Relaxed structures from a DFT study of the aqueous cleavage of the Al-O bond of AlF2(H2O)-OAl(OH)2(H2O) (a cluster model of Al2O3) by H2O2 (keeping its O-O bond); 3 further explicit waters

They can include metastable forms and fragments. Learned potentials proposed many of the starting structures.

An intermediate (2 Al, 2 F, 14 H and 10 O atoms, singlet), relaxed in B3LYP-D4 in a continuum of water:
28
pbc="F F F"
O -0.938 2.208 0.568
Al 0.344 1.086 1.539
O 1.021 2.418 2.463
O -0.993 0.045 2.125
O 0.867 0.502 -0.117
Al -0.114 -0.397 -1.492
O -1.404 -1.073 -0.166
F 0.854 -1.879 -1.298
F 0.893 0.275 -2.798
O -1.009 2.032 -2.648
O -1.358 1.038 -1.641
O 1.763 -0.076 2.268
O -1.225 -1.412 -2.822
O 1.579 -2.473 1.204
H -1.207 1.792 -0.339
H 0.598 3.278 2.343
H -0.161 1.669 -2.991
H -0.749 -0.627 2.776
H -2.338 -1.018 -0.423
H 2.399 -2.988 1.167
H 1.742 -1.026 1.932
H -1.752 2.449 1.037
H 1.8 0.25 -0.163
H 1.883 -0.105 3.23
H -0.767 -2.096 -3.337
H -1.726 -0.877 -3.46
H -1.335 -0.696 0.78
H 1.333 -2.298 0.263

An intermediate (2 Al, 2 F, 14 H and 10 O atoms, singlet), relaxed in B3LYP-D4 in a continuum of water:
28
pbc="F F F"
O 2.393 1.459 0.708
Al 0.646 1.405 0.883
O -0.007 1.689 2.485
O -0.17 2.325 -0.387
O 0.239 -0.307 0.499
Al -0.797 -1.301 -0.747
O -2.314 -1.131 0.422
F -1.754 -2.151 -1.942
F -0.155 -2.785 0.013
O 1.421 -2.723 -2.039
O 0.836 -1.407 -1.996
O 2.903 0.036 -1.502
O -2.424 0.52 2.441
O -1.187 0.357 -1.652
H -0.817 1.224 -1.26
H 0.074 2.562 2.893
H -2.568 0.043 3.272
H -0.843 2.967 -0.117
H -3.197 -1.149 0.023
H -2.339 -0.487 1.204
H 1.052 -3.104 -1.205
H 0.702 -0.95 1.058
H 3.666 -0.539 -1.339
H 2.792 0.579 -0.67
H 1.64 -0.809 -1.76
H -1.548 0.985 2.547
H 2.85 2.307 0.784
H -1.092 0.386 -2.616

The products' complex (2 Al, 2 F, 14 H and 10 O atoms, singlet), relaxed in B3LYP-D4 in a continuum of water:
28
pbc="F F F"
O 1.884 -1.796 1.061
Al 1.866 -0.2 1.799
O 3.151 0.269 2.869
O 0.298 0.046 2.567
O 1.888 0.805 0.261
Al -1.664 -0.055 -0.949
O -1.654 -0.416 0.951
F -1.279 1.654 -0.675
F -3.41 0.124 -0.98
O 0.638 -1.74 -1.278
O 0.198 -0.356 -1.203
O -1.733 0.188 -2.945
O 0.664 3.124 0.373
O -1.893 -2.002 -1.214
H 1.744 -2.573 1.619
H 4.065 0.189 2.565
H -2.399 -2.283 -1.993
H -0.88 -0.208 1.583
H 1.221 0.376 -0.416
H -2.047 -1.251 1.246
H 1.089 -1.871 -0.387
H 1.577 1.758 0.344
H -2.437 0.755 -3.301
H -0.906 0.462 -3.375
H -0.115 2.686 -0.047
H 0.944 3.811 -0.251
H 0.156 0.84 3.101
H -0.962 -2.335 -1.324

The reactants' complex (2 Al, 2 F, 14 H and 10 O atoms, singlet), relaxed in B3LYP-D4 in a continuum of water:
28
pbc="F F F"
O 1.168 2.322 0.156
Al 0.278 1.337 1.306
O 0.31 -2.966 1.114
O -1.479 1.302 1.035
O 0.716 -0.356 0.851
Al 0.046 -1.658 -0.382
O -1.716 -1.205 0.34
F -0.7 -2.966 -1.282
F 1.713 -1.944 -0.953
O 2.09 1.099 -1.938
O 3.147 0.25 -1.44
O -0.194 -0.367 -1.802
O -2.074 1.501 -1.602
O 0.743 1.758 2.931
H 2.669 -0.596 -1.238
H -0.168 -3.806 1.019
H 1.808 1.631 -1.122
H -2.059 1.715 1.69
H -2.472 -1.403 -0.234
H 0.143 -2.655 2.019
H 0.618 0.173 -1.981
H 1.24 3.279 0.263
H 1.634 -0.577 1.072
H -0.952 0.287 -1.764
H -2.977 1.187 -1.759
H -1.979 1.552 -0.618
H -1.811 -0.254 0.654
H 0.255 1.362 3.666
